Within ωB97M-V//PBE0-D3(BJ), the gas-phase reaction La(iPrCp)3 + NH3 → La(iPrCp)2(NH2) + iPrCpH (remark: not checked against measurements; the saddle lies below the separated products; the barrier from the reactants' complex may be much higher) is found to have a ΔH^‡ at 298 K for one step, referenced to isolated reactants of 96.3 kJ/mol, a Δ‡G (one step, 298 K, 1 bar, from separated reactants) of 141 kJ/mol, a Δ‡G (one step, 500 K, 1 bar, from separated reactants) of 172 kJ/mol and a Δ‡G (one step, 700 K, 1 bar, from separated reactants) of 202 kJ/mol. An isolated 0.77 nm thick (100) slab of nickel monosilicide (NiSi) [Pnma] (12 atomic planes, both sides ending in Si 0.87 Å above the adjacent Ni plane as cut, ordered H overlayer adsorbed on the upper side at 5.4 atoms nm⁻², current in the [001] direction at 300 K) was studied in r²SCAN (remark: not checked against measurements), where its width-normalised ballistic conductance for a chemical potential shift of -0.2 eV equals 3.50 G₀/nm, its width-normalised ballistic conductance for a chemical potential shift of -0.1 eV equals 3.60 G₀/nm, its width-normalised ballistic conductance for a chemical potential shift of +0.1 eV equals 4.27 G₀/nm and its width-normalised ballistic conductance for a chemical potential shift of +0.2 eV equals 2.89 G₀/nm. An In atom (bonded to 5 O; 2.84 Å from the defect) at an O vacancy (charge +2; the missing O was bonded to 1 In, 1 Ga and 1 Zn; nearest metals In at 2.8 Å, Zn at 2.9 Å, Ga at 3.1 Å, In at 3.3 Å and Ga at 3.5 Å) in a-InGaZnO (In:Ga:Zn = 2:3:1) was studied in HSE06 on r2SCAN geometries (remark: such values missed their lab check, which had only other elements; a learned potential made the glass; includes a lasting rearrangement of the glass), where its C_Q(¹¹⁵In) equals 490 MHz. The reaction Ru(dmbd)(CO)3 → Ru(dmbd)(CO)2* + CO* (Ru(dmbd)(CO)3 = tricarbonyl(2,3-dimethylbutadiene)ruthenium) on Mo(110) + (2×1)-O(3-fold hollow) at θ = 1/2 (A = 1.12 nm² per cell) was studied in r2SCAN+rVV10, where its dTS(Ru–C) of the bond cleaved in the reaction equals 2.73 Å, its lower limit of the transition-state imaginary frequency equals 59 cm^-1 and its zero-point energy correction to the transition-state energy relative to the separated reactants equals -0.03 eV. Within ωB97M-V//ωB97X-D3(BJ), the gas-phase dissociative electron attachment e⁻ + PhCN → C7H4N⁻ (SMILES N#Cc1[c]cccc1) + H (parent molecule: benzonitrile) (remark: not checked against measurements) is found to have a reaction threshold energy from thermochemistry at 0 K of 2.90 eV. Within r²SCAN, Hf substituting for Sc at the (111) coherent twin boundary in scandium trialuminide (Al₃Sc) [Pm3̄m] is found to have a hafnium Bader net charge at the nearest site to the fault plane of 0.83 e, a shortest interatomic distance from Hf at the site adjacent to the fault plane (closest site) of 2.88 Å, a hafnium Bader net charge away from the fault (bulk-like site) of 0.75 e, a shortest interatomic distance to Hf at a site far from the fault of 2.887 Å and a relaxation volume Ω_rel in the bulk-like region distant from the fault of -1.8 Å3. The initial uptake of Mo(CO)6 with no inhibitor on bare Mo(110) versus AlN(0001), with NH₂ on three in four of the top Al atoms and NH₃ on the rest (10 Pa precursor partial pressure) was studied in transition-state theory on optB88-vdW//r2SCAN+rVV10 (no better than guessing on published processes) (remark: r2SCAN+rVV10 missed its lab check on sticking probabilities; first steps on ideal surfaces, not a film's selectivity; this approach missed its lab check on selectivity; uptake on Mo(110) may be too high), where its log10 of the uptake selectivity for Mo(110) over AlN (ratio of rates) at 150 °C equals 14.3, its log10 of the uptake selectivity for Mo(110) over AlN (ratio of rates) at 250 °C equals 12.2 and its log10 of the uptake selectivity for Mo(110) over AlN (ratio of rates) at 350 °C equals 10.8. Trimethylamine adsorbed on a-Si₃N₄ with an areal density of 4.3 per nm² for NH₂ and 4.3 per nm² for NH (A = 1.16 nm² per cell) was studied in transition-state theory on r2SCAN+rVV10 (remark: not checked against measurements; one patch of a glass that a learned potential made; the slab has a lower form), where its Arrhenius activation energy of molecular desorption at 250 °C equals 0.45 eV, its log10 of the frequency factor for molecular desorption in s⁻¹ at 250 °C equals 15.8, its log10 of the first-order rate constant for molecular desorption in s⁻¹ at 150 °C equals 10.4, its log10 of the first-order rate constant for molecular desorption in s⁻¹ at 250 °C equals 11.4, its log10 of the first-order rate constant for molecular desorption in s⁻¹ at 350 °C equals 12.1 and its log10 of the first-order rate constant for molecular desorption in s⁻¹ at 450 °C equals 12.6. Within PBEsol (partly with r2SCAN force constants) + T-matrix and Boltzmann transport, O-site P (PO) in IGZO (ZnInGaO₄) [R3m] (1 × 10²⁰ cm⁻³ defects in charge state +1, phosphorus relaxed away from the oxygen site surrounded by 3 Ga and 1 Zn, ordered structural model, phonon scattering by carriers ignored, mean over crystal directions) (remark: the same calculation in r2SCAN missed its lab check on dopants that give free carriers; the defect's scattering is probably a little low; the real, disordered material conducts heat much less well; probably a little high, from the phonon mesh) is found to have a relative lowering of the 300 K lattice thermal conductivity of 24 % and an added lattice thermal resistivity Δ(1/κL) at 300 K of 14 m K/kW. The reaction SiH4(g) + H* → SiH3* + H2(g) (exchange with a surface group; the molecule's Si atom gives one of its own H atoms to the leaving group, and takes the surface's) at a surface Si atom at a step's edge on H-covered 4H-SiC(000-1) with bilayer steps (2.62 nm² cell) was studied in transition-state theory on r2SCAN+rVV10 (remark: not checked against measurements), where its log10 of the reaction rate per free site in s⁻¹ from the gas at 1 Torr and 1100 °C equals -2.3, its log10 of the reaction rate per free site in s⁻¹ from the gas at 1 Torr and 1350 °C equals -0.9 and its log10 of the reaction rate per free site in s⁻¹ from the gas at 1 Torr and 1600 °C equals 0.1. Within B3LYP-D4/C-PCM with 12 explicit outer waters, aqueous [Fe(C3H2O4)(H2O)4] (octahedral, quintet, ligand bound by 2 carboxyl O; ligand, in any protonation state: malonate) is found to have a mean Fe–O_carboxyl distance of 2.106 Å, an average iron–water bond length of 2.186 Å, a number of H-bonds donated to outer-shell waters of 8 and a number of hydrogen bonds donated to the solute by outer-shell water molecules of 5. w-Zn₀.₆₇Mg₀.₃₃O with 8.33% La and 4.17% compensating vacancies on the cation sublattice (zero pressure, one Zn₂₆Mg₁₆La₄O₄₈ SQS, single-domain state) was studied in GGA-PBEsol (remark: not checked against measurements), where its stiffness matrix element C11 equals 149 GPa, its stiffness matrix element C12 equals 84 GPa, its stiffness matrix element C13 equals 75 GPa, its stiffness matrix element C33 equals 139 GPa and its stiffness matrix element C44 equals 33 GPa. the gas-phase reaction SeF2 → SeF + F was studied in a collision-limit estimate on ωB97M-V//PBE0-D3(BJ) (remark: not checked against measurements), where its log10 of the upper-bound first-order rate constant (s⁻¹) in the high-pressure limit at 200 °C equals -22.0, its log10 of the upper-bound first-order rate constant (s⁻¹) in the high-pressure limit at 300 °C equals -15.3 and its log10 of the upper-bound first-order rate constant (s⁻¹) in the high-pressure limit at 400 °C equals -10.6. Within rev-vdW-DF2, the reaction Ti(N(CH3)2)* → Ti* + N(CH3)2* on Si-terminated C49-TiSi2(021) (axes a < c < b) (remark: this method puts whole depositions too far uphill) is found to have a reaction energy for separately adsorbed reactants and products of 0.23 eV. Within r2SCAN-D4//ωB97X-D3(BJ), the gas-phase dissociative ionization e⁻ + HfH(NMe2)2 → Hf(NMe2)2⁺ + H + 2 e⁻ (remark: not checked against measurements) is found to have a reaction threshold energy from thermochemistry at 0 K of 8.77 eV. A C atom (in a molecule with no bond to the surface; bonded to O and 2 C; one of 2 alike) of intact adsorbed acetylacetone (enol) on α-cristobalite SiO2(101) with 4.9 single silanols per nm² (coverage 0.61 per nm²) was studied in PBEsol ΔSCF on r2SCAN+rVV10 geometries (remark: not checked against measurements), where its C 1s binding energy shift vs. gas-phase acetylacetone (reference C bonded to O and 2 C, bond lengths to non-H atoms 1.25, 1.43 and 1.50 Å) equals 0.27 eV.